Simulation summary

* CsLiCdS2 [I-4m2, tetragonal]: hybrid DFT (HSE06) heat of formation -1.2 eV atom⁻¹
* LiAlSn [P63mc, hexagonal]: DFT-PBE heat of formation -0.2 eV atom⁻¹
* CsRuO2 [I-42d, tetragonal]: DFT (r2SCAN) heat of formation -1.0 eV atom⁻¹
* alpha-molybdenum(VI) oxide: r2SCAN+D4 heat of formation -2.1 eV atom⁻¹ [lab value: formation enthalpy = -745.2 kJ/mol, or -1.931 eV/atom (molybdite, 298 K)]
* Pb2(C2O4)Cl2 [C2/m, monoclinic]: r2SCAN+rVV10 heat of formation -1.4 eV atom⁻¹
* AgCuB2Se4 [I-4, tetragonal]: DFT (r2SCAN) heat of formation -0.1 eV atom⁻¹
* SrCaPb [P4/nmm]: DFT (r2SCAN) heat of formation -0.7 eV atom⁻¹
* Tl3MoCl5 [Aem2, orthorhombic]: r2SCAN+U+rVV10 heat of formation -1.1 eV atom⁻¹
* C4H10O3Se3 [P1, triclinic]: r2SCAN+D3 heat of formation -0.3 eV atom⁻¹
* Li2ZnSiO4 [I-42m]: DFT (r2SCAN) heat of formation -2.5 eV atom⁻¹
* ordered AgI0.5Br0.5 [P3m1, trigonal]: r2SCAN+rVV10 heat of formation -0.3 eV atom⁻¹
* KLa2V3O9 [C2/m, monoclinic]: DFT (r2SCAN) heat of formation -3.0 eV atom⁻¹